Computed values

| Compound | Symmetry | Functional | Remark | Mixing energy relative to Ti$_{3}$Ni$_{2}$Zn and Hf$_{3}$Ni$_{2}$Zn in the P4/mmm structure [meV/atom] |
|---|---|---|---|---|
| Hf3Ti3Ni4Zn2 | I4/mmm | DFT (r2SCAN) | doubtful: the cell and its end members may not have kept one structure | 12.17 |